Calculated properties

With DFT-PBEsol, we obtain for Li2SiTe3 (P31m) a ΔH$_f$ of -0.4 eV atom⁻¹.